Calculated properties

- ordered Ga$_{0.5}$Al$_{0.5}$P$_{0.5}$Sb$_{0.5}$ [No. 25]: PET-OMat-S (machine-learned potential) Debye characteristic temperature from elastic data 331.0 K